TaSe2 [#64], free-standing 2D crystal, 2-layer stack / HSEsol+SOC / electronic density of states near the Fermi level (within about 0.2 eV): 0.503 states/eV per atom
Sc2Co3Ga [P63/mmc], (10-10) surface, 12.9 Å film / HISS / electronic density of states near the Fermi level (within about 0.2 eV): 0.291 states/eV per atom / spin polarization near the Fermi level: -16.14 % / largest single-site spin moment (m_max): 1.990 μB
Sn6AsTe3S2 (010) surface [#12], 19.1 Å thin film / TM (remark: doubtful: it includes the strain energy of another functional's geometry) / surface energy σ: 0.3 J m-2
AuAg2In [#119], cadmium on the indium site (Cd_In), 1 out of 8 / HSE06 / substitution energy: 0.0 eV
Ti2NbVO8 [#71] / vdW-DF2 / largest single-site spin moment (m_max): 1.601 μB
La3B2N4 (100) surface [#71], 3.6 Å thin film / SevenNet-0 (machine-learned potential) / surface energy σ: 0.5 J m-2
MgW2O6 [#31], sulfur on the oxygen site (S_O) (site 1 of 4), 1 out of 24 / HSE06 / electronic density of states near the Fermi level (within about 0.4 eV): 0.256 states/eV per atom
TaRh2 (100) surface [#65], 5.8 Å thin film / r2SCAN / surface energy σ: 2.8 J m-2
Co7Cu3 [P-6m2] / PBEsol / electronic density of states near the Fermi level (within about 0.4 eV): 0.987 states/eV per atom / spin polarization near the Fermi level: -54.59 % / largest single-site spin moment (m_max): 1.608 μB
WMo3C4 [#31], neutral carbon vacancy defect (Vac_C) (next to 4 Mo and 2 W), cell size N_atoms = 32 / PBEsol / electronic density of states near the Fermi level (within about 0.4 eV): 0.290 states/eV per atom
VSiO3 (001) surface [#15], 7.4 Å thin film / HSE03 (remark: not the ground state) / ionization energy: 4.4 eV
Si (110) surface [#206], 4.7 Å film with H-terminated surfaces / HSE06 / ionization energy: 5.5 eV